Simulation summary

compound & system & functional & remark & thermochemical threshold E$_{th}$(0 K) [eV] \\
\hline
dissociative electron attachment to gas-phase IrF$_{3}$(NH$_{2}$) yielding F⁻ and IrF$_{2}$(NH$_{2}$) & - & r²SCAN-D4//ωB97X-D3(BJ) & not checked against measurements & 0.77 \\
gas-phase ion-pair formation e⁻ + ZnCl2(NMe3) → ZnCl2⁻ + NMe3⁺ + e⁻ & - & r²SCAN-D4//ωB97X-D3(BJ) & not checked against measurements & 7.35 \\
the gas-phase dissociative ionization e⁻ + SnH → Sn + H⁺ + 2 e⁻ & - & ωB97M-V//ωB97X-D3(BJ) & not checked against measurements; an atom's spin-orbit lowering may be too small & 16.00 \\
the gas-phase dissociative electron attachment e⁻ + Ti(NH2)2 → Ti(NH2) + NH2⁻ & - & CCSD(T)//ωB97X-D3(BJ) & not checked against measurements & 3.48 \\
gas-phase dissociative ionization e⁻ + SiCl3(dmae) → SiCl3⁺ + dmae + 2 e⁻ & dmae: 2-dimethylaminoethoxo & ωB97M-V//ωB97X-D3(BJ) & not checked against measurements & 12.88 \\
electron-induced dipolar dissociation of gaseous NiFCl into Cl⁻ and NiF⁺ & - & r²SCAN-D4//ωB97X-D3(BJ) & not checked against measurements & 10.11 \\
the gas-phase dissociative ionization e⁻ + MnCl2 → MnCl⁺ + Cl + 2 e⁻ & - & PBE0-D3(BJ)//ωB97X-D3(BJ) & not checked against measurements & 12.34 \\
the gas-phase ion-pair formation e⁻ + ZrH4 → ZrH3⁺ + H⁻ + e⁻ & - & r²SCAN-D4//ωB97X-D3(BJ) & not checked against measurements & 9.81 \\